Computed values

hexagonal LaC8 (P6/mmm, #191) by PBEsol, at 300 K with vibrations -> atomic volume at 300 K with phonon contributions (PBEsol) 11.24 Å3/atom
orthorhombic SnTi2O5 (Pmmn, #59) by r²SCAN, averaged at 300 K -> direction-averaged hole mass 1.42 mₑ
orthorhombic V3AsN (Cmcm, #63) by r²SCAN+rVV10 -> maximum on-site magnetic moment 0.86 Bohr magnetons, magnetization 0.00 T, absolute value of the spin polarization at EF 0.0 %, energy by which FM order is favored over the best competing order -6 meV per magnetic atom
InBF4 (P-43m) by hybrid DFT (HSE06) -> calculated Eg (direct) 5.40 eV